DFT results

Calculations on Ge on Al's site next to Ge on Al's site in wurtzite AlN in P63mc (charge -1, spin 1/2, about Cs symmetry, nucleus: N with 3 Al at 1.87 to 1.91 Å and 1 Ge at 2.01 Å, 2.01 Å from the atom with the most spin, mean of 2 alike) with PBEsol on HSE06 geometries (remark: this charge is never the stable one) yield an isotropic ¹⁴N hyperfine coupling a of 62.1 MHz, an axial ¹⁴N hyperfine coupling b (A∥ = a + 2b) of 4.18 MHz, a quadrupole coupling eQVzz/h of ¹⁴N of 1.38 MHz and a net spin on the atom (in its Voronoi cell) of 0.107 electrons.